Simulation summary

Within ωB97M-V//ωB97X-D3(BJ), gaseous Cr(CO)4(N2)⁺ (quartet, cation of: tetracarbonyl(dinitrogen)chromium) (remark: a ground state's spin is unsure) is found to have an electronic energy of the doublet relative to the quartet of 0.24 eV.